{"compound": "unsupported (101) nanosheet comprising 2 cationic layers of t-ZrO2 (P42/nmc)", "system": "4 O removed from each face of the 45 Å² slab cell with 2 F added for each one, indexed using cell edges of 3.6, 3.6 and 5.2 Å", "method": "one-shot HSE06 on r2SCAN+rVV10 orbitals and geometries", "remark": "not checked against measurements; the film left that phase as it relaxed, and what it became depends on the search; the phase may yet survive in DFT", "excess energy per surface area (mean of both faces, relative to the crystal and free HF and H2O at 0 K) [J/m²]": -1.225, "energy relative to the bulk monoclinic (P21/c) phase and free HF and H2O at 0 K [meV per cation]": -772.6, "energy change from the bare film (per O replaced by 2 F, taking up HF and giving off H2O, negative if favorable) [eV]": -1.655}
{"compound": "freestanding (001)-oriented film of θ-phase Al2O3 (C2/m, 2 cation layers thick)", "system": "11.8 x 2.9 x 5.6 Å reference cell for hkl, uncovered surfaces", "method": "LDA on r2SCAN+rVV10 geometries", "remark": "not checked against measurements; the film left that phase as it relaxed, and what it became depends on the search", "excess energy per surface area (mean of both faces, relative to the crystal) [J/m²]": 1.359, "energy relative to the bulk α (corundum, R-3c) phase [meV per cation]": 852.5, "magnitude of the difference between its faces' vacuum levels [eV]": 0.00}
{"compound": "unsupported (001) nanosheet comprising 4 cationic layers of t-Hf0.5Zr0.5O2 (P42/nmc)", "system": "indexed on a 3.6 × 3.6 × 5.2 Å cell, Hf and Zr in alternate planes, in-plane lattice relaxed, with areas as cut, bare", "method": "LDA on r2SCAN+rVV10 geometries", "remark": "not checked against measurements; the film left that phase as it relaxed, and what it became depends on the search", "excess energy per surface area (mean of both faces, relative to the crystal) [J/m²]": 1.158, "energy relative to the bulk monoclinic (P21/c) phase [meV per cation]": 547.6, "magnitude of the difference between its faces' vacuum levels [eV]": 0.00}
{"compound": "Pca2_1 HfO2 (011) slab in vacuum (4 cation layers)", "system": "1×2 slab, polar c axis, 1 extra O²⁻ on the as-cut positive face and as many missing from the as-cut negative face per 74 Å² cell", "method": "HSE06 on r2SCAN+rVV10 geometries", "remark": "not checked against measurements; the film left that phase as it relaxed, and what it became depends on the search", "excess energy per surface area (mean of both faces, relative to the crystal) [J/m²]": 1.419, "energy relative to the bulk monoclinic (P21/c) phase [meV per cation]": 894.7, "energy change from the bare film (per pair of charges put on the faces, negative if favorable) [eV]": -2.720, "vacuum level at the polarization's positive face minus that at its negative face [eV]": 0.85}